* a Ge vacancy near the interface of SiO2 on Si0.5Ge0.5(001) strained to Si, 9.1 Å into the Si0.5Ge0.5 from interface 2, at a site bonded to 2 Ge + 2 Si: HSE (remark: one site in one model; one charge is only metastable; this method missed its lab check) ε<sub>vert</sub>(-3→-4) − E<sub>VBM</sub>(Si<sub>0.5</sub>Ge<sub>0.5</sub>) 1.46 eV, relaxation energy after the vertical transition from charge -3 to -4 0.17 eV, ε<sub>vert</sub>(-4→-3) − E<sub>VBM</sub>(Si<sub>0.5</sub>Ge<sub>0.5</sub>) 1.17 eV, relaxation energy after the vertical transition from charge -4 to -3 0.12 eV, mass-weighted distortion ΔQ (-3/-4) 3.2 amu^½ Å